Relaxed structures from a DFT study of the Ti adatom on Si-terminated C54 TiSi2(011)

They can include metastable forms and reference structures, such as a clean host or a free molecule. Learned potentials proposed many of the starting structures, and made any amorphous part.

A slab (Si84Ti37), relaxed in r2SCAN with the first 48 atoms held:
121
Lattice="14.3359 0 0 4.7786 11.8455 0 0 0 24" pbc="T T F"
Si 4.779 0.721 6.5
Si 9.557 0.721 6.5
Si 14.336 0.721 6.5
Si 5.973 3.682 6.5
Si 10.752 3.682 6.5
Si 15.531 3.682 6.5
Si 4.779 6.643 6.5
Si 9.557 6.643 6.5
Si 14.336 6.643 6.5
Si 5.973 9.605 6.5
Si 10.752 9.605 6.5
Si 15.531 9.605 6.5
Ti 3.584 2.753 7.462
Ti 8.363 2.753 7.462
Ti 13.141 2.753 7.462
Ti 2.389 5.715 7.462
Ti 7.168 5.715 7.462
Ti 11.947 5.715 7.462
Ti 3.584 8.676 7.462
Ti 8.363 8.676 7.462
Ti 13.141 8.676 7.462
Ti 7.168 11.637 7.462
Ti 11.947 11.637 7.462
Ti 16.725 11.637 7.462
Si 1.195 1.825 8.424
Si 5.973 1.825 8.424
Si 10.752 1.825 8.424
Si 4.779 4.786 8.424
Si 9.557 4.786 8.424
Si 14.336 4.786 8.424
Si 5.973 7.748 8.424
Si 10.752 7.748 8.424
Si 15.531 7.748 8.424
Si 4.779 10.709 8.424
Si 9.557 10.709 8.424
Si 14.336 10.709 8.424
Si 3.584 0.825 9.46
Si 8.363 0.825 9.46
Si 13.141 0.825 9.46
Si 2.389 3.786 9.46
Si 7.168 3.786 9.46
Si 11.947 3.786 9.46
Si 3.584 6.747 9.46
Si 8.363 6.747 9.46
Si 13.141 6.747 9.46
Si 7.168 9.709 9.46
Si 11.947 9.709 9.46
Si 16.725 9.709 9.46
Ti 4.776 2.849 10.44
Ti 14.324 2.862 10.437
Ti 10.745 5.811 10.441
Ti 15.518 5.813 10.442
Ti 4.776 8.762 10.436
Ti 9.563 8.761 10.438
Ti 14.332 8.786 10.432
Ti 5.974 11.733 10.418
Ti 10.752 11.747 10.418
Ti 15.534 11.74 10.443
Ti 9.572 2.857 10.456
Ti 5.96 5.8 10.454
Si 8.381 10.788 11.349
Si 2.387 1.925 11.387
Si 7.176 1.899 11.385
Si 11.961 1.921 11.428
Si 3.579 4.866 11.416
Si 8.367 4.879 11.4
Si 13.107 4.898 11.405
Si 7.165 7.813 11.391
Si 11.943 7.837 11.39
Si 16.729 7.814 11.402
Si 13.15 10.83 11.383
Si 17.918 10.789 11.379
Si 15.561 3.877 12.342
Si 4.804 0.921 12.426
Si 14.311 0.956 12.377
Si 14.341 6.867 12.436
Si 5.991 9.798 12.44
Si 9.594 0.943 12.476
Si 5.941 3.828 12.52
Si 10.782 3.847 12.545
Si 4.783 6.818 12.495
Si 9.564 6.836 12.472
Si 10.745 9.813 12.466
Si 15.531 9.774 12.48
Ti 2.357 0.03 13.261
Ti 8.347 2.985 13.33
Ti 3.613 8.907 13.335
Ti 8.377 8.928 13.313
Ti 13.138 8.941 13.324
Ti 3.525 2.908 13.444
Ti 13.215 3.022 13.429
Ti 2.385 5.899 13.436
Ti 7.148 5.871 13.395
Ti 11.894 5.96 13.442
Ti 11.95 11.816 13.391
Ti 16.717 11.783 13.37
Si 6.077 2.067 14.314
Si 6.156 8.026 14.265
Si 15.635 8.018 14.313
Si 10.818 8.162 14.276
Si 4.728 10.991 14.311
Si 9.452 11.082 14.335
Si 10.976 2.068 14.362
Si 4.732 4.977 14.426
Si 9.483 5.002 14.39
Si 14.118 5.421 14.402
Si 14.281 10.996 14.378
Si 0.916 1.659 14.546
Si 15.748 3.902 14.783
Si 8.251 1.239 15.271
Si 8.262 7.091 15.253
Si 3.497 7.171 15.338
Si 13.066 1.104 15.383
Si 12.81 7.369 15.433
Si 3.184 1.044 15.527
Ti 7.215 10.277 15.488
Si 4.674 2.935 15.938
Si 9.532 3.049 15.91
Si 4.777 9.058 15.886
Si 14.306 9.075 15.898
Si 9.409 8.979 15.977

A slab (Si84Ti37), relaxed in r2SCAN with the first 48 atoms held:
121
Lattice="14.3359 0 0 4.7786 11.8455 0 0 0 24" pbc="T T F"
Si 4.779 0.721 6.5
Si 9.557 0.721 6.5
Si 14.336 0.721 6.5
Si 5.973 3.682 6.5
Si 10.752 3.682 6.5
Si 15.531 3.682 6.5
Si 4.779 6.643 6.5
Si 9.557 6.643 6.5
Si 14.336 6.643 6.5
Si 5.973 9.605 6.5
Si 10.752 9.605 6.5
Si 15.531 9.605 6.5
Ti 3.584 2.753 7.462
Ti 8.363 2.753 7.462
Ti 13.141 2.753 7.462
Ti 2.389 5.715 7.462
Ti 7.168 5.715 7.462
Ti 11.947 5.715 7.462
Ti 3.584 8.676 7.462
Ti 8.363 8.676 7.462
Ti 13.141 8.676 7.462
Ti 7.168 11.637 7.462
Ti 11.947 11.637 7.462
Ti 16.725 11.637 7.462
Si 1.195 1.825 8.424
Si 5.973 1.825 8.424
Si 10.752 1.825 8.424
Si 4.779 4.786 8.424
Si 9.557 4.786 8.424
Si 14.336 4.786 8.424
Si 5.973 7.748 8.424
Si 10.752 7.748 8.424
Si 15.531 7.748 8.424
Si 4.779 10.709 8.424
Si 9.557 10.709 8.424
Si 14.336 10.709 8.424
Si 3.584 0.825 9.46
Si 8.363 0.825 9.46
Si 13.141 0.825 9.46
Si 2.389 3.786 9.46
Si 7.168 3.786 9.46
Si 11.947 3.786 9.46
Si 3.584 6.747 9.46
Si 8.363 6.747 9.46
Si 13.141 6.747 9.46
Si 7.168 9.709 9.46
Si 11.947 9.709 9.46
Si 16.725 9.709 9.46
Ti 4.789 2.834 10.436
Ti 9.559 2.844 10.435
Ti 5.986 5.814 10.407
Ti 10.759 5.809 10.435
Ti 15.534 5.819 10.424
Ti 4.779 8.786 10.444
Ti 9.549 8.798 10.431
Ti 5.966 11.73 10.445
Ti 10.738 11.731 10.446
Ti 15.523 11.738 10.446
Ti 14.331 2.847 10.462
Ti 14.333 8.781 10.456
Si 3.617 4.857 11.349
Si 2.388 1.904 11.41
Si 7.178 1.887 11.391
Si 11.95 1.916 11.424
Si 8.371 4.877 11.36
Si 13.142 4.875 11.409
Si 7.167 7.836 11.365
Si 11.936 7.856 11.367
Si 16.717 7.852 11.36
Si 8.328 10.822 11.437
Si 13.121 10.8 11.421
Si 17.889 10.777 11.448
Si 14.255 0.956 12.317
Si 15.546 3.857 12.433
Si 4.81 6.829 12.396
Si 9.53 6.865 12.405
Si 4.777 0.917 12.464
Si 9.546 0.917 12.456
Si 6.001 3.861 12.463
Si 10.74 3.873 12.467
Si 14.33 6.798 12.473
Si 5.977 9.812 12.499
Si 10.715 9.79 12.52
Si 15.526 9.788 12.538
Ti 3.643 3.005 13.334
Ti 8.385 3.007 13.317
Ti 2.432 5.913 13.28
Ti 7.191 5.894 13.341
Ti 11.885 5.922 13.348
Ti 8.333 8.912 13.332
Ti 3.559 8.791 13.39
Ti 13.115 8.874 13.373
Ti 11.93 11.804 13.447
Ti 16.746 11.84 13.448
Ti 2.312 0.095 13.466
Ti 13.125 3.055 13.457
Si 6.093 2.13 14.227
Si 10.771 2.085 14.243
Si 10.76 7.985 14.236
Si 15.576 7.981 14.232
Si 4.834 5.147 14.3
Si 6.109 7.951 14.258
Si 9.492 5.074 14.382
Si 9.406 10.981 14.384
Si 14.293 10.955 14.431
Si 4.77 10.65 14.455
Si 14.828 4.825 14.574
Si 14.106 1.027 14.723
Si 1.521 2.551 14.734
Si 8.209 1.285 15.296
Si 8.256 7.146 15.268
Si 13.147 7.07 15.262
Si 3.476 1.286 15.421
Si 3.259 7.072 15.467
Si 12.713 4.812 15.623
Ti 2.878 4.552 15.742
Si 9.495 3.099 15.918
Si 9.497 8.994 15.91
Si 4.895 3.05 15.967
Si 4.8 8.799 15.987
Si 14.341 8.952 15.975

A slab (Si84Ti37), relaxed in r2SCAN with the first 48 atoms held:
121
Lattice="14.3359 0 0 4.7786 11.8455 0 0 0 24" pbc="T T F"
Si 4.779 0.721 6.5
Si 9.557 0.721 6.5
Si 14.336 0.721 6.5
Si 5.973 3.682 6.5
Si 10.752 3.682 6.5
Si 15.531 3.682 6.5
Si 4.779 6.643 6.5
Si 9.557 6.643 6.5
Si 14.336 6.643 6.5
Si 5.973 9.605 6.5
Si 10.752 9.605 6.5
Si 15.531 9.605 6.5
Ti 3.584 2.753 7.462
Ti 8.363 2.753 7.462
Ti 13.141 2.753 7.462
Ti 2.389 5.715 7.462
Ti 7.168 5.715 7.462
Ti 11.947 5.715 7.462
Ti 3.584 8.676 7.462
Ti 8.363 8.676 7.462
Ti 13.141 8.676 7.462
Ti 7.168 11.637 7.462
Ti 11.947 11.637 7.462
Ti 16.725 11.637 7.462
Si 1.195 1.825 8.424
Si 5.973 1.825 8.424
Si 10.752 1.825 8.424
Si 4.779 4.786 8.424
Si 9.557 4.786 8.424
Si 14.336 4.786 8.424
Si 5.973 7.748 8.424
Si 10.752 7.748 8.424
Si 15.531 7.748 8.424
Si 4.779 10.709 8.424
Si 9.557 10.709 8.424
Si 14.336 10.709 8.424
Si 3.584 0.825 9.46
Si 8.363 0.825 9.46
Si 13.141 0.825 9.46
Si 2.389 3.786 9.46
Si 7.168 3.786 9.46
Si 11.947 3.786 9.46
Si 3.584 6.747 9.46
Si 8.363 6.747 9.46
Si 13.141 6.747 9.46
Si 7.168 9.709 9.46
Si 11.947 9.709 9.46
Si 16.725 9.709 9.46
Ti 14.321 2.873 10.415
Ti 10.739 5.825 10.447
Ti 15.524 5.817 10.441
Ti 9.562 8.764 10.424
Ti 5.972 11.723 10.404
Ti 10.767 11.734 10.41
Ti 15.529 11.736 10.435
Ti 4.775 2.847 10.455
Ti 9.565 2.864 10.451
Ti 5.965 5.812 10.451
Ti 4.789 8.755 10.457
Ti 14.339 8.775 10.453
Si 2.355 1.912 11.348
Si 7.173 1.912 11.4
Si 11.951 1.916 11.381
Si 3.575 4.873 11.41
Si 8.359 4.886 11.406
Si 13.117 4.905 11.412
Si 7.201 7.821 11.434
Si 11.943 7.833 11.416
Si 16.732 7.82 11.405
Si 8.357 10.753 11.4
Si 13.142 10.829 11.396
Si 17.912 10.779 11.383
Si 4.694 0.884 12.245
Si 14.287 0.892 12.359
Si 15.519 3.923 12.443
Si 10.819 9.825 12.373
Si 9.589 0.925 12.464
Si 5.948 3.787 12.529
Si 10.797 3.892 12.507
Si 4.805 6.809 12.517
Si 14.358 6.848 12.49
Si 9.572 6.871 12.51
Si 5.984 9.781 12.465
Si 15.548 9.798 12.484
Ti 8.405 2.981 13.338
Ti 13.181 2.98 13.34
Ti 3.606 8.916 13.341
Ti 13.164 8.941 13.33
Ti 7.122 11.825 13.336
Ti 7.158 0.062 13.428
Ti 3.55 2.88 13.355
Ti 7.142 5.832 13.435
Ti 2.386 5.903 13.429
Ti 8.399 9.005 13.425
Ti 16.738 11.823 13.392
Ti 11.946 5.961 13.469
Si 1.199 2.093 14.002
Si 10.908 2.106 14.266
Si 6.116 8.004 14.285
Si 15.645 8.05 14.274
Si 10.817 8.23 14.252
Si 4.686 4.959 14.384
Si 14.326 5.009 14.396
Si 9.511 5.053 14.404
Si 4.717 11.003 14.378
Si 14.248 10.991 14.403
Si 4.712 0.691 14.617
Si 6.43 2.419 14.729
Si 8.444 1.221 15.345
Si 13.01 1.222 15.321
Si 8.184 7.065 15.309
Si 3.398 7.218 15.32
Si 12.844 7.333 15.366
Si 8.136 10.74 15.472
Ti 2.521 1.271 15.906
Si 4.462 2.929 15.87
Si 14.504 2.929 15.911
Si 4.745 9.016 15.896
Si 14.303 9.055 15.906
Si 9.671 3.107 15.956
Si 9.448 8.841 16.097

A slab (Si84Ti37), relaxed in r2SCAN with the first 48 atoms held:
121
Lattice="14.3359 0 0 4.7786 11.8455 0 0 0 24" pbc="T T F"
Si 4.779 0.721 6.5
Si 9.557 0.721 6.5
Si 14.336 0.721 6.5
Si 5.973 3.682 6.5
Si 10.752 3.682 6.5
Si 15.531 3.682 6.5
Si 4.779 6.643 6.5
Si 9.557 6.643 6.5
Si 14.336 6.643 6.5
Si 5.973 9.605 6.5
Si 10.752 9.605 6.5
Si 15.531 9.605 6.5
Ti 3.584 2.753 7.462
Ti 8.363 2.753 7.462
Ti 13.141 2.753 7.462
Ti 2.389 5.715 7.462
Ti 7.168 5.715 7.462
Ti 11.947 5.715 7.462
Ti 3.584 8.676 7.462
Ti 8.363 8.676 7.462
Ti 13.141 8.676 7.462
Ti 7.168 11.637 7.462
Ti 11.947 11.637 7.462
Ti 16.725 11.637 7.462
Si 1.195 1.825 8.424
Si 5.973 1.825 8.424
Si 10.752 1.825 8.424
Si 4.779 4.786 8.424
Si 9.557 4.786 8.424
Si 14.336 4.786 8.424
Si 5.973 7.748 8.424
Si 10.752 7.748 8.424
Si 15.531 7.748 8.424
Si 4.779 10.709 8.424
Si 9.557 10.709 8.424
Si 14.336 10.709 8.424
Si 3.584 0.825 9.46
Si 8.363 0.825 9.46
Si 13.141 0.825 9.46
Si 2.389 3.786 9.46
Si 7.168 3.786 9.46
Si 11.947 3.786 9.46
Si 3.584 6.747 9.46
Si 8.363 6.747 9.46
Si 13.141 6.747 9.46
Si 7.168 9.709 9.46
Si 11.947 9.709 9.46
Si 16.725 9.709 9.46
Ti 4.766 2.843 10.448
Ti 14.335 2.854 10.421
Ti 5.972 5.832 10.406
Ti 10.751 5.801 10.434
Ti 15.532 5.83 10.418
Ti 4.788 8.787 10.443
Ti 14.339 8.77 10.447
Ti 5.977 11.73 10.425
Ti 15.52 11.736 10.441
Ti 9.563 2.847 10.453
Ti 9.562 8.777 10.452
Ti 10.735 11.734 10.469
Si 2.399 1.907 11.391
Si 7.146 1.918 11.405
Si 11.946 1.907 11.388
Si 3.583 4.906 11.376
Si 8.374 4.885 11.383
Si 13.133 4.885 11.381
Si 7.175 7.819 11.377
Si 11.963 7.794 11.395
Si 16.733 7.839 11.385
Si 8.341 10.801 11.439
Si 13.139 10.807 11.416
Si 17.884 10.769 11.384
Si 14.251 0.85 12.36
Si 5.952 3.96 12.366
Si 15.524 3.998 12.382
Si 4.799 6.879 12.422
Si 4.746 0.907 12.532
Si 9.583 0.917 12.479
Si 10.767 3.848 12.506
Si 9.603 6.81 12.472
Si 14.365 6.832 12.472
Si 6.002 9.815 12.517
Si 10.796 9.769 12.472
Si 15.51 9.794 12.51
Ti 8.376 2.972 13.342
Ti 13.196 2.985 13.331
Ti 8.367 8.834 13.316
Ti 13.148 8.89 13.336
Ti 17.937 8.933 13.332
Ti 7.159 0.012 13.437
Ti 3.572 3.022 13.377
Ti 11.979 5.847 13.435
Ti 2.41 5.921 13.391
Ti 7.173 5.88 13.387
Ti 16.726 11.805 13.415
Ti 2.436 0.007 13.518
Si 1.178 2.153 13.846
Si 6.09 2.426 14.123
Si 10.912 2.103 14.34
Si 6.098 7.996 14.269
Si 10.893 7.96 14.3
Si 15.659 8.03 14.273
Si 9.538 10.763 14.281
Si 14.239 10.972 14.343
Si 9.491 5.023 14.441
Si 14.342 5.031 14.437
Si 4.721 5.171 14.387
Si 4.732 10.989 14.42
Si 13.047 1.227 15.316
Si 8.225 7.113 15.298
Si 3.414 7.224 15.314
Si 13.055 7.165 15.301
Si 7.748 1.459 15.488
Ti 4.866 0.936 15.584
Si 2.526 1.885 15.664
Si 14.526 2.985 15.908
Si 9.453 3.063 15.891
Si 4.529 3.359 15.875
Si 9.526 8.907 15.948
Si 4.771 9.01 15.899
Si 14.31 9.016 15.904

A slab (Si84Ti37), relaxed in r2SCAN with the first 48 atoms held:
121
Lattice="14.3359 0 0 4.7786 11.8455 0 0 0 24" pbc="T T F"
Si 4.779 0.721 6.5
Si 9.557 0.721 6.5
Si 14.336 0.721 6.5
Si 5.973 3.682 6.5
Si 10.752 3.682 6.5
Si 15.531 3.682 6.5
Si 4.779 6.643 6.5
Si 9.557 6.643 6.5
Si 14.336 6.643 6.5
Si 5.973 9.605 6.5
Si 10.752 9.605 6.5
Si 15.531 9.605 6.5
Ti 3.584 2.753 7.462
Ti 8.363 2.753 7.462
Ti 13.141 2.753 7.462
Ti 2.389 5.715 7.462
Ti 7.168 5.715 7.462
Ti 11.947 5.715 7.462
Ti 3.584 8.676 7.462
Ti 8.363 8.676 7.462
Ti 13.141 8.676 7.462
Ti 7.168 11.637 7.462
Ti 11.947 11.637 7.462
Ti 16.725 11.637 7.462
Si 1.195 1.825 8.424
Si 5.973 1.825 8.424
Si 10.752 1.825 8.424
Si 4.779 4.786 8.424
Si 9.557 4.786 8.424
Si 14.336 4.786 8.424
Si 5.973 7.748 8.424
Si 10.752 7.748 8.424
Si 15.531 7.748 8.424
Si 4.779 10.709 8.424
Si 9.557 10.709 8.424
Si 14.336 10.709 8.424
Si 3.584 0.825 9.46
Si 8.363 0.825 9.46
Si 13.141 0.825 9.46
Si 2.389 3.786 9.46
Si 7.168 3.786 9.46
Si 11.947 3.786 9.46
Si 3.584 6.747 9.46
Si 8.363 6.747 9.46
Si 13.141 6.747 9.46
Si 7.168 9.709 9.46
Si 11.947 9.709 9.46
Si 16.725 9.709 9.46
Ti 9.566 2.848 10.45
Ti 14.337 2.861 10.44
Ti 5.968 5.81 10.424
Ti 10.756 5.807 10.418
Ti 15.533 5.814 10.44
Ti 4.768 8.791 10.407
Ti 9.563 8.764 10.426
Ti 5.975 11.741 10.426
Ti 15.524 11.734 10.44
Ti 4.779 2.841 10.468
Ti 14.334 8.78 10.455
Ti 10.734 11.741 10.468
Si 7.158 7.824 11.344
Si 2.396 1.907 11.395
Si 7.168 1.901 11.404
Si 11.959 1.896 11.392
Si 3.574 4.904 11.38
Si 8.37 4.873 11.375
Si 13.147 4.894 11.401
Si 11.965 7.799 11.393
Si 16.737 7.835 11.39
Si 8.365 10.772 11.404
Si 13.128 10.822 11.413
Si 17.932 10.829 11.387
Si 9.596 6.81 12.434
Si 4.78 6.879 12.414
Si 5.969 9.78 12.405
Si 10.775 9.764 12.449
Si 4.737 0.928 12.542
Si 9.578 0.917 12.471
Si 14.386 0.957 12.46
Si 15.528 3.826 12.542
Si 5.986 3.883 12.455
Si 10.776 3.866 12.492
Si 14.374 6.845 12.483
Si 15.535 9.797 12.498
Ti 8.372 2.982 13.329
Ti 13.162 2.992 13.337
Ti 3.585 3.059 13.343
Ti 8.365 8.821 13.301
Ti 3.63 8.947 13.324
Ti 13.139 8.914 13.339
Ti 2.389 5.895 13.419
Ti 7.165 5.906 13.352
Ti 11.953 5.898 13.428
Ti 7.168 11.762 13.399
Ti 16.74 11.807 13.407
Ti 7.131 0.012 13.456
Si 9.575 10.775 14.245
Si 10.892 2.067 14.277
Si 6.1 8.024 14.269
Si 15.685 8.038 14.287
Si 10.82 8.059 14.253
Si 1.395 2.002 14.377
Si 6.174 2.299 14.374
Si 9.498 5 14.388
Si 14.28 5.045 14.389
Si 4.785 5.167 14.364
Si 4.764 10.992 14.372
Si 14.244 10.969 14.397
Ti 4.118 1.092 15.19
Si 8.338 6.985 15.25
Si 13.076 1.241 15.276
Si 8.258 1.271 15.314
Si 3.49 7.218 15.267
Si 12.957 7.213 15.309
Si 7.454 10.146 15.401
Si 9.588 3.07 15.924
Si 14.328 3.073 15.908
Si 4.606 3.4 15.852
Si 14.305 9.009 15.9
Si 4.768 9.053 15.937
Si 9.413 8.877 16.066

A slab (Si84Ti37), relaxed in r2SCAN with the first 48 atoms held:
121
Lattice="14.3359 0 0 4.7786 11.8455 0 0 0 24" pbc="T T F"
Si 4.779 0.721 6.5
Si 9.557 0.721 6.5
Si 14.336 0.721 6.5
Si 5.973 3.682 6.5
Si 10.752 3.682 6.5
Si 15.531 3.682 6.5
Si 4.779 6.643 6.5
Si 9.557 6.643 6.5
Si 14.336 6.643 6.5
Si 5.973 9.605 6.5
Si 10.752 9.605 6.5
Si 15.531 9.605 6.5
Ti 3.584 2.753 7.462
Ti 8.363 2.753 7.462
Ti 13.141 2.753 7.462
Ti 2.389 5.715 7.462
Ti 7.168 5.715 7.462
Ti 11.947 5.715 7.462
Ti 3.584 8.676 7.462
Ti 8.363 8.676 7.462
Ti 13.141 8.676 7.462
Ti 7.168 11.637 7.462
Ti 11.947 11.637 7.462
Ti 16.725 11.637 7.462
Si 1.195 1.825 8.424
Si 5.973 1.825 8.424
Si 10.752 1.825 8.424
Si 4.779 4.786 8.424
Si 9.557 4.786 8.424
Si 14.336 4.786 8.424
Si 5.973 7.748 8.424
Si 10.752 7.748 8.424
Si 15.531 7.748 8.424
Si 4.779 10.709 8.424
Si 9.557 10.709 8.424
Si 14.336 10.709 8.424
Si 3.584 0.825 9.46
Si 8.363 0.825 9.46
Si 13.141 0.825 9.46
Si 2.389 3.786 9.46
Si 7.168 3.786 9.46
Si 11.947 3.786 9.46
Si 3.584 6.747 9.46
Si 8.363 6.747 9.46
Si 13.141 6.747 9.46
Si 7.168 9.709 9.46
Si 11.947 9.709 9.46
Si 16.725 9.709 9.46
Ti 9.55 2.849 10.419
Ti 14.329 2.861 10.424
Ti 5.974 5.806 10.436
Ti 10.749 5.82 10.42
Ti 15.523 5.824 10.431
Ti 4.787 8.783 10.444
Ti 9.563 8.775 10.444
Ti 14.338 8.781 10.444
Ti 5.978 11.735 10.423
Ti 15.526 11.732 10.432
Ti 4.783 2.85 10.456
Ti 10.742 11.738 10.45
Si 2.384 1.917 11.396
Si 7.177 1.908 11.399
Si 11.936 1.902 11.362
Si 3.588 4.889 11.387
Si 8.367 4.878 11.393
Si 13.133 4.906 11.382
Si 7.175 7.821 11.384
Si 11.962 7.808 11.407
Si 16.728 7.827 11.388
Si 8.357 10.808 11.422
Si 13.133 10.811 11.395
Si 17.905 10.786 11.392
Si 9.561 0.923 12.438
Si 14.303 0.891 12.374
Si 10.733 3.866 12.407
Si 15.521 3.949 12.411
Si 4.796 0.931 12.499
Si 5.972 3.844 12.522
Si 4.803 6.835 12.463
Si 9.589 6.834 12.47
Si 14.355 6.799 12.527
Si 5.992 9.824 12.509
Si 10.742 9.779 12.527
Si 15.537 9.789 12.502
Ti 13.145 2.993 13.281
Ti 3.597 8.91 13.319
Ti 8.364 8.9 13.327
Ti 13.151 8.93 13.33
Ti 3.543 2.968 13.392
Ti 8.404 2.99 13.351
Ti 2.42 5.904 13.391
Ti 7.176 5.875 13.412
Ti 11.95 11.819 13.421
Ti 16.73 11.835 13.404
Ti 2.411 0.035 13.459
Ti 11.951 5.815 13.474
Si 1.107 2.158 14.056
Si 6.092 2.114 14.336
Si 10.904 2.103 14.251
Si 6.097 7.995 14.261
Si 10.875 7.967 14.289
Si 15.659 8.024 14.271
Si 9.499 10.944 14.326
Si 9.527 5.042 14.383
Si 4.728 5.084 14.404
Si 4.707 10.969 14.368
Si 14.292 10.972 14.395
Si 14.342 5.01 14.508
Si 8.262 1.249 15.299
Si 13.146 1.245 15.287
Si 3.416 7.21 15.308
Si 8.276 7.171 15.277
Si 13.012 7.194 15.282
Si 12.221 3.896 15.532
Si 2.661 1.862 15.734
Si 4.645 3.178 15.846
Si 9.55 3.111 15.942
Si 4.761 9.014 15.877
Si 9.546 8.994 15.905
Si 14.314 8.999 15.916
Ti 14.541 3.052 16.186

A slab (Si84Ti37), relaxed in r2SCAN with the first 48 atoms held:
121
Lattice="14.3359 0 0 4.7786 11.8455 0 0 0 24" pbc="T T F"
Si 4.779 0.721 6.5
Si 9.557 0.721 6.5
Si 14.336 0.721 6.5
Si 5.973 3.682 6.5
Si 10.752 3.682 6.5
Si 15.531 3.682 6.5
Si 4.779 6.643 6.5
Si 9.557 6.643 6.5
Si 14.336 6.643 6.5
Si 5.973 9.605 6.5
Si 10.752 9.605 6.5
Si 15.531 9.605 6.5
Ti 3.584 2.753 7.462
Ti 8.363 2.753 7.462
Ti 13.141 2.753 7.462
Ti 2.389 5.715 7.462
Ti 7.168 5.715 7.462
Ti 11.947 5.715 7.462
Ti 3.584 8.676 7.462
Ti 8.363 8.676 7.462
Ti 13.141 8.676 7.462
Ti 7.168 11.637 7.462
Ti 11.947 11.637 7.462
Ti 16.725 11.637 7.462
Si 1.195 1.825 8.424
Si 5.973 1.825 8.424
Si 10.752 1.825 8.424
Si 4.779 4.786 8.424
Si 9.557 4.786 8.424
Si 14.336 4.786 8.424
Si 5.973 7.748 8.424
Si 10.752 7.748 8.424
Si 15.531 7.748 8.424
Si 4.779 10.709 8.424
Si 9.557 10.709 8.424
Si 14.336 10.709 8.424
Si 3.584 0.825 9.46
Si 8.363 0.825 9.46
Si 13.141 0.825 9.46
Si 2.389 3.786 9.46
Si 7.168 3.786 9.46
Si 11.947 3.786 9.46
Si 3.584 6.747 9.46
Si 8.363 6.747 9.46
Si 13.141 6.747 9.46
Si 7.168 9.709 9.46
Si 11.947 9.709 9.46
Si 16.725 9.709 9.46
Ti 9.562 2.846 10.438
Ti 14.332 2.853 10.434
Ti 5.969 5.815 10.42
Ti 10.756 5.807 10.425
Ti 15.53 5.821 10.43
Ti 4.773 8.79 10.428
Ti 9.567 8.771 10.438
Ti 5.972 11.731 10.427
Ti 15.523 11.738 10.445
Ti 4.78 2.838 10.466
Ti 14.335 8.781 10.456
Ti 10.737 11.74 10.464
Si 2.381 1.907 11.381
Si 7.175 1.904 11.398
Si 11.961 1.897 11.4
Si 3.584 4.904 11.367
Si 8.371 4.87 11.377
Si 13.139 4.877 11.393
Si 7.17 7.819 11.351
Si 11.96 7.811 11.39
Si 16.73 7.836 11.392
Si 8.377 10.786 11.396
Si 13.124 10.823 11.418
Si 17.92 10.827 11.391
Si 9.594 6.818 12.444
Si 4.793 6.872 12.425
Si 4.753 0.925 12.548
Si 9.577 0.929 12.481
Si 14.368 0.927 12.452
Si 5.984 3.876 12.473
Si 10.766 3.854 12.484
Si 15.526 3.883 12.457
Si 14.356 6.832 12.486
Si 5.993 9.761 12.454
Si 10.75 9.781 12.502
Si 15.525 9.808 12.51
Ti 8.36 2.993 13.339
Ti 13.178 2.977 13.349
Ti 3.577 3.051 13.31
Ti 8.351 8.833 13.306
Ti 3.604 8.93 13.331
Ti 13.139 8.921 13.335
Ti 2.386 5.897 13.389
Ti 7.175 5.896 13.354
Ti 11.954 5.869 13.411
Ti 7.157 11.787 13.358
Ti 16.742 11.826 13.435
Ti 7.124 0.003 13.471
Si 1.385 2.095 14.231
Si 10.879 2.099 14.277
Si 4.771 5.138 14.345
Si 6.068 7.976 14.29
Si 10.871 7.974 14.283
Si 15.66 8.023 14.264
Si 9.461 10.769 14.328
Si 6.11 2.243 14.358
Si 9.498 5.039 14.382
Si 14.294 5.055 14.378
Si 4.737 10.957 14.434
Si 14.251 10.971 14.399
Ti 3.912 1.095 15.283
Si 8.24 1.292 15.318
Si 8.219 7.105 15.279
Si 3.435 7.161 15.269
Si 13.028 7.179 15.272
Si 13.054 1.193 15.362
Si 4.615 3.379 15.846
Si 1.457 0.275 15.878
Si 14.365 3.027 15.92
Si 9.569 3.099 15.919
Si 9.507 8.898 15.941
Si 14.316 9 15.905
Si 4.738 8.937 15.953
